Ta3WC4 (space group P2/m) by DFT (PBE) -> computed band gap 0.00 eV
yttrium orthoaluminate (YAlO3) (space group No. 167), shear strain of +1.12% between the [0001] and [1-100] directions by DFT (PBEsol) -> mean distance to the nearest neighbour 1.954 Å, shortest distance from Y to its first shell of neighbours 2.227 Å, longest distance from Y to its first shell of neighbours 2.235 Å